Crystal & Space group & Case & Theory & Result \\
\hline
C15 NbCr2 & Fd-3m & Sb_Nb center, 1 in 8 & optB88-vdW & average DOS within approximately ±0.4 eV of the Fermi level 1.071 states/eV per atom \\
tetragonal MgTi2O4 & I41/amd & - & SCAN+rVV10 & average DOS within approximately ±0.4 eV of the Fermi level 0.579 states/eV per atom \\
orthorhombic CoNiInSb & Pmma & neutral In_Sb center, 32-atom cell & HSE03 & average DOS within approximately ±0.4 eV of the Fermi level 0.358 states/eV per atom; spin polarisation of the electronic states near the Fermi level 1.97 %; total spin magnetic moment of the cell 10.99 μ_B; largest local magnetic moment (spin contribution) 1.711 μ_B \\
C11b Ti2Pd & - & La_Ti center, 1 in 18 & hybrid DFT (HSE06) & average DOS within approximately ±0.4 eV of the Fermi level 0.546 states/eV per atom \\